the elementary step SiC(CH3)(NCH3)2* → Me-amd* + Si* on Ir(111) (Me-amd = N,N'-dimethylacetamidinate) (Me-amd: N,N'-dimethylacetamidinate) was studied in rev-vdW-DF2 (remark: this method missed its lab check; no saddle was found on the path), where its peak energy of the proposed reaction pathway with respect to the adsorbed reactant equals 0.00 eV.
Cl_i defect in amorphous Ga-Zn oxide, cation ratio Ga:Zn = 1:5 (at a site where it rests at charge -1 as a chloride ion, with Cl bonded to Zn at 2.25 Å, Zn at 2.62 Å, Fermi level at the conduction band minimum, against ½Cl2) was studied in HISS (remark: a learned potential made the glass; not checked against measurements; one site in one model), where its defect formation energy, q = -1 equals -2.05 eV.
the reactant complex of the gas-phase oxidative addition Ru(cymene) + H2O → RuH(cymene)(OH) (triplet; cymene: p-cymene) was studied in r2SCAN-D4//ωB97X-D3(BJ) (ωB97X-V for some structures) (remark: not checked against measurements), where its enthalpy at 298 K with respect to the infinitely separated reactants equals -61.7 kJ mol⁻¹.
wurtzite ZnO with Na on 4.17% of the cation sites and In on 4.17% of the cation sites (stress-free, one quasi-random Zn44Na2In2O48 cell, single domain) was studied in PBEsol (remark: the same calculation in r2SCAN+rVV10 missed its lab check), where its piezoelectric tensor component d33 equals 14.1 pm/V, its piezoelectric tensor component d31 equals -6.8 pm/V, its piezoelectric tensor component d15 equals -14.2 pm/V and its d33,f piezo coefficient of a clamped thin film (c-axis direction) equals 6.80 pm/V.